| formula | case | functional | remark | reaction energy of the ligand's uptake [eV] |
|---|---|---|---|---|
| fluorinated monoclinic ZrO2(-111), with 18.0 F per nm² | reaction Zr(OCH3)2* + F* + Si(CH3)3(OCH3)(g) → Zr(OCH3)3* + SiF(CH3)3(g) at a top Zr atom (originally bonded to 6 F; already out on the surface, 6.4 Å from its lattice site), in a rebuilt form of the surface, 1.33 nm² cell | ωB97M-V//r²SCAN+rVV10 | not checked against measurements; includes a rearrangement of the surface; the surface has many rebuilt forms, and lower ones may exist; the surface is metastable, as it has a lower form | -0.30 |